With r2SCAN, we obtain for Cr on Mo's site in MoSi2 (I4/mmm) (rich limits set by the pure elements or spontaneous vacancies, ignoring other compounds) (remark: not checked against measurements; may not be converged with the cell's size) a Cr impurity formation energy in the Mo-rich limit, referenced to bulk Cr of 0.90 eV and a Cr impurity formation energy in the Si-rich limit, referenced to bulk Cr of -0.51 eV.
With r2SCAN, we obtain for Mg on Re's site in Re (P63/mmc) (remark: not checked against measurements) a dissolution energy of Mg, referenced to bulk Mg of 1.48 eV.